Simulation summary

| Crystal | System | Method | La-N distance to the leaving ligand in the reactant [Å] | Total Wiberg-Mayer bond order to the leaving ligand | Relaxed force constant of the bond that breaks [N/m] | Bader charge on the leaving ligand in the reactant [e] | Electronic dissociation energy to unrelaxed fragments [kJ/mol] |
|---|---|---|---|---|---|---|---|
| gas-phase reaction LaCl3(NMe3) → LaCl3 + NMe3 | - | PBE0-D3(BJ) | 2.572 | 0.39 | 83 | 0.10 | 152 |
| gas-phase reaction LaCp2(NiPr2) → LaCp2 + NiPr2 | - | PBE0-D3(BJ) | 2.293 | 0.90 | 169 | -0.65 | 360 |
| gas-phase reaction LaCp3(py) → LaCp3 + pyridine | py: pyridine | PBE0-D3(BJ) | 2.735 | 0.31 | 52 | 0.04 | 93 |
| gas-phase reaction LaCp3(NMe3) → LaCp3 + NMe3 | - | PBE0-D3(BJ) | 2.830 | 0.26 | 40 | 0.04 | 95 |